Crystal & Space group & Theory & Remark & Enthalpy of formation [eV atom⁻¹] \\
\hline
Ti$_2$WSi$_6$ & No. 21 & SCAN+rVV10 & doubtful: it includes the strain energy of another functional's geometry & -0.47 \\